First-principles data

[LDA] Mg2Zn3SSe4 (Imm2), (010) surface, 8.1 Å film: calculated smallest direct gap = 2.202 eV
[PBEsol] rhombohedral AlGa6Sb7 (R3, #146), Al_Ga[0] (site 2 of 2), 28-site supercell, all Δμ = 0 relative to the elemental phases: defect formation energy = 0.0 eV
[PBEsol] rhombohedral Zn7Nb6 (R-3m, #166), Ta_Nb (15-fold site), sublattice concentration 1/24: density of states within about 0.4 eV of the Fermi level = 0.667 states/eV per atom
[PBEsol] Ge2Si3 (C2/c), (110) surface, 9.4 Å film, hydrogen-capped: calculated band gap = 1.3 eV
[HSE06] cubic Pd2Si(110) surface (Fm-3m, #225), 12.0-Å-thick slab: density of states within about 0.2 eV of the Fermi level = 0.248 states/eV per atom
[PBEsol+DMFT] monoclinic RhLa2MgO6 (P21/c, #14): largest lasting moment of a d shell in the paramagnet = 0.776 μB, largest instantaneous moment of a d shell = 1.395 μB
[HSE06] orthorhombic HgO: calculated widest gap near the Fermi level = 2.387 eV, calculated gap between filled and empty levels = 2.387 eV; vs lab value: band gap 1.9 eV (montroydite)
[r2SCAN+rVV10+SOC] La3Rh9B2Ge (P-3m1), neutral B vacancy, 30-atom cell, from the pure elements (remark: doubtful: it includes the strain energy of another functional's geometry): defect formation energy = 1.6 eV